Computed values

Within DFT-r2SCAN, Ti2Co2Pt [Cmcm] is found to have a net spin moment of 0.00 μ_B/atom.

Mg2Ru2Si (magnesium ruthenium silicide) [P4/mbm, No. 127] was studied in DFT-r2SCAN, where its mean atomic volume equals 16.0 A^3/atom.

Within DFT-r2SCAN, AgIn(HPO4)2 [P21/c] is found to have an average Ag Bader charge of 0.75 e, an average In Bader charge of 2.14 e, an average H Bader charge of 0.66 e, an average P Bader charge of 3.89 e and an average O Bader charge of -1.50 e.

Within r²SCAN+rVV10, P5Sb [Cm, No. 8] is found to have a shear modulus of 16.9 GPa, a Young's modulus of elasticity of 41.0 GPa, a Poisson ratio of 0.21, a ρ_calc of 3.29 g/cm³, a bulk modulus of 12.5 GPa and a universal anisotropic index of 8.6.